Computed values

InAlP2:S (space group P-4m2) with S substituting 3.12% of P, [S_P] = 6.8×10²⁰ cm⁻³ (ordered alloy, periodic array of neutral dopants, at the undoped r2SCAN lattice, no spin-orbit coupling) was studied in TASK on r2SCAN geometries (remark: not checked against measurements), where its energy of the conduction valley at 0.21 of the way from Γ to Z relative to the band edge in the undoped host equals 0.108 eV, its variation with doping of E_c − E_CBM for the valley at 0.21 of the way from Γ to Z equals -0.008 eV, its R-valley energy referenced to the CBM in the undoped host equals 0.103 eV and its change upon doping in the energy offset of the R conduction valley from the CBM equals -0.044 eV.